Within RPBE//rev-vdW-DF2, the ligand dissociation step Al(C2H5)2(acac)(ad) → Al(C2H5)2(ad) + acac(ad) on the Al/Ni-terminated (110) face of NiAl (acac: acetylacetonate) (remark: DFT didn't follow the whole path) is found to have an apparent activation barrier, referenced to the gas-phase reactant of 2.31 eV.

aqueous-phase silicon–oxygen bond scission by F⁻ in silicon oxynitride modeled as the SiF3-OSi(NH2)3 cluster (associative alternative to the lowest reaction path identified, at 1 M etchant with 3 more explicit waters) was studied in ωB97M-V/SMD//B3LYP-D4 (remark: this method missed its lab check; rough, as a constrained structure stands in for a saddle), where its activation free energy at 25 °C (largest rise from the reactants or any earlier minimum) equals 58.5 kJ mol⁻¹.

the reaction Nb(N(CH3)2)5* → Nb(CH3NCH2)(N(CH3)2)4* + H* on Si-terminated NbSi2(10-12) was studied in rev-vdW-DF2 (remark: this method puts whole depositions too far uphill), where its reaction energy for separately adsorbed reactants and products equals -0.88 eV.

Within HSE06 on r2SCAN geometries, an O atom (bonded to 1 In, 1 Ga and 2 Zn; 2.49 Å from the defect) at interstitial H (charge -1; as H on metal; nearest metals Zn at 1.7 Å, In at 2.0 Å, Ga at 2.4 Å, Zn at 3.0 Å and Ga at 3.1 Å) in a-InGaZnO4 obtained at a quenching rate of 3 K ps⁻¹ (remark: such values missed their lab check; a learned potential made the glass; usually not the lowest form at this charge) is found to have an oxygen-17 quadrupolar coupling C_Q of 2.47 MHz.